Calculated properties

According to B3LYP-D4/C-PCM, the first intermediate of Si-N bond cleavage by H2PO4⁻ in the silicon nitride cluster model Si(NH2)3-N(SiH3)2 in aqueous solution (3 further explicit waters, etchant at 1 mol/L, associative path; at this point: adduct) has a Si-N distance (bond to the leaving group) of 1.819 Å, a Si-O distance (new bond) of 1.695 Å and an angle between the new bond and the bond to the leaving group of 91 degrees.
According to LAK on r2SCAN geometries, an O atom (bonded to 1 In and 2 Ga; 3.62 Å from the defect) at an O vacancy holding one H (charge -1; as H on metal; the missing O was bonded to 3 In and 1 Zn; nearest metals Zn at 1.6 Å, In at 2.0 Å, In at 2.3 Å, In at 2.5 Å and Ga at 3.6 Å) in glassy InGaZnO4 (remark: such values missed their lab check; a learned potential made the glass; metals trap two of the electrons, and in HSE06 such forms are almost never as stable as charge +1) has a quadrupole coupling C_Q of ¹⁷O of 5.36 MHz.
According to ωB97M-V//r2SCAN+rVV10, the reaction BuPO3H2 → O2P(OH)Bu* + H* (by O-H scission; BuPO3H2 = butylphosphonic acid) on amorphous TiO2 with 4.1 OH per nm² (1.46 nm² cell) (remark: not checked against measurements; one patch of a glass that a learned potential made) has a reaction energy (from the separated reactants to the adsorbed products) of -2.39 eV.
According to HISS, an O vacancy near the (0001)-oriented 4H-SiC/Al2O3 interface (C-face (000-1) 4H-SiC/a-Al2O3 interface 2, site 1.8 Å into the Al2O3, bonded to 3 Al) (remark: one site in one model; the glass itself may hold the carrier; the same calculation in HSE06 missed its lab check) has a transition level above valence band of 4H-SiC (0/-1) of 2.74 eV.